{"compound": "Sc3O4F", "space_group": "Pnma", "method": "r²SCAN", "volume [Å^3/atom]": 13.3}
{"compound": "Sr₉Y₂Bi₂Se₉ (strontium yttrium bismuth selenide)", "space_group": "C2/m", "system": "no spin", "method": "r²SCAN", "volume [Å^3/atom]": 31.1}
{"compound": "Y₃BiO₇ (yttrium bismuth oxide)", "space_group": "P1̄", "method": "r²SCAN", "volume [Å^3/atom]": 13.8}
{"compound": "Ca3MgRu2Si2", "space_group": "P4/nmm", "method": "r2SCAN+rVV10", "volume [Å^3/atom]": 23.4}